Within DFT (r2SCAN), Ca3Mn2Cu2P4 (space group P-3m1, trigonal) is found to have an average volume per atom of 18.8 Å3/atom.

PtRuO4 (space group I41md) was studied in DFT (r2SCAN), where its binding energy per atom relative to free atoms (SOC included) equals 4.71 eV atom⁻¹.

Within DFT (r2SCAN), Rb2NiPu3O12 (space group R-3m, rhombohedral) is found to have an effective density of states in the valence band at 300 K of 3.7e+19 per cm³, a ΔE to next VB (same spin) of 0.49 eV and an energy separation between the spin-up and spin-down valence-band maxima of 0.37 eV.

ordered RhSb0.25As0.75 (space group Pm, monoclinic) was studied in DFT (r2SCAN), where its DOS at EF equals 0.44 per eV per atom.

Within DFT (r2SCAN), Ag2FeGeS4 (space group I-42m) is found to have a valence-band hole effective mass within the ab plane of 3.2 mₑ and a hole effective mass along [001] of 9.8 mₑ.

KNa2PuCl6 (space group R3) was studied in r2SCAN+U, where its E_form equals -2.26 eV atom⁻¹.

Within DFT (r2SCAN), the 155Gd Mössbauer spectrum of Sr2GdSbO6 (space group P21/c) is found to have a Gd Mössbauer isomer shift with respect to a source in SmPd3 of 0.46 mm/s, a Gd quadrupole coupling constant of 1.18 mm/s, a gadolinium electric field gradient (Vzz) of 2.68 ×10²¹ V/m² and a Gd quadrupolar asymmetry parameter ηQ of 0.11.

Within DFT (r2SCAN), Ti4C2SbTe (space group P-6m2, hexagonal) is found to have a spectral width of the hyperbolic regime of 0.00 eV and an average interband ε₂ between 800 and 2500 nm of 37.

TlAg2SbCl6 (space group R-3, rhombohedral) was studied in r2SCAN+rVV10, where its energy above the convex hull equals 66 meV atom⁻¹, its atomization energy per atom equals 2.83 eV atom⁻¹, its ρ_calc equals 4.49 g cm⁻³ and its formation energy E_f calculated with spin–orbit coupling (SOC) equals -0.871 eV atom⁻¹.

Hf6PdC4 (space group Cmcm) was studied in DFT (r2SCAN), where its N(EF) with SOC equals 0.27 per eV per atom.

BaLa4Ag5 (space group P4/mmm, tetragonal) was studied in DFT (r2SCAN), where its barium electric field gradient (Vzz) equals -7.58 ×10²¹ V/m², its Ba quadrupolar asymmetry parameter ηQ equals 0.00, its Ba quadrupolar coupling magnitude equals 43.2 MHz and its highest-frequency Ba NQR line equals 21.6 MHz.

Within DFT (r2SCAN), HfNi4Ag (space group F-43m, cubic) is found to have a Hf-5d N(EF) per eV per Hf atom of 0.25, a Ni-3d N(EF) per eV per Ni atom of 0.76 and an Ag-4d N(EF) per eV per Ag atom of 0.032.